| Compound | Symmetry | System | Functional | Remark | Result |
|---|---|---|---|---|---|
| Fm-3m PbS(100) on F-43m CdSe(110) | - | - | r²SCAN+rVV10 with HSE06 band edges | this method missed its lab check | CBM of PbS relative to CdSe -0.42 eV |
| Mg-Ni-Rh-In compound MgNiRh₄In₂ | P4/mmm | - | r²SCAN with spin–orbit coupling | - | magnetocrystalline anisotropy constant -0.030 MJ/m³; anisotropy energy E_ani -0.023 meV per magnetic atom |
| AlN | F-43m | V on Al's site, in the growth that favours it most | r²SCAN with HSE06 band edges | - | defect formation energy with EF halfway between the VBM and CBM 1.09 eV |
| Ta-Ni-Ir-Ga compound TaNiIrGa | I4̄m2 | - | r²SCAN with spin–orbit coupling | - | Ta orbital moment for magnetization along the c axis 0.001 Bohr magnetons; Ir orbital moment for magnetization along the c axis 0.038 Bohr magnetons; Ir orbital moment for magnetization along the a axis 0.008 Bohr magnetons |
| FeMgO₁₂P₄ | C2/c | calculated at 600 K | r²SCAN+U | - | lattice thermal conductivity along the a axis 1.4 W m-1 K-1; κL along b 1.9 W m-1 K-1; lattice part of the thermal conductivity along c 1.5 W m-1 K-1 |
| Cm2AuP2O | C2/m | - | r²SCAN | - | principal component of the electric field gradient at the gold site 56.3 ×10²¹ V/m²; (Vxx − Vyy)/Vzz at the Au site 0.29; absolute value of the nuclear quadrupole coupling constant of gold 744 MHz; highest NQR transition frequency for Au 377 MHz |
| potassium mercury manganese bromide KHgMnBr₆ | P3̄1c | - | r²SCAN+U+rVV10 | - | principal component of the electric field gradient at the mercury site 1.08 ×10²¹ V/m²; (Vxx − Vyy)/Vzz at the Hg site 0.00 |
| calcium iridium palladium silicide Ca₂IrPd₃Si₄ | P4̄m2 | 193Ir Mössbauer effect | r²SCAN | - | quadrupole splitting ΔEQ of Ir -0.38 mm/s; principal component of the electric field gradient at the iridium site -2.48 ×10²¹ V/m²; (Vxx − Vyy)/Vzz at the Ir site 0.00 |